Computed values

Calculations on the aluminum-vacancy pair (Al(Si)–Va(N)) in sinoite (N₂OSi₂) (in its lowest form at each charge) with HSE06 hybrid DFT (remark: the supercell may bias an open shell's anisotropy; not checked against measurements) yield a ∂E^f/∂ε_biax, (001) plane, tensile ε > 0, q = -1, E_F = VBM of -11 meV/% and a first derivative of the defect formation energy with respect to tensile strain, [100] uniaxial stress, q = -1, Fermi level pinned at the top of the valence band of -53 meV/%. With rev-vdW-DF2, we obtain for the reaction MoF6* + H* → MoF5* + HF* on Mo/Si-terminated tetragonal MoSi2(110) (remark: this method puts whole depositions too far uphill) an energy of reaction with all species adsorbed separately of -0.88 eV.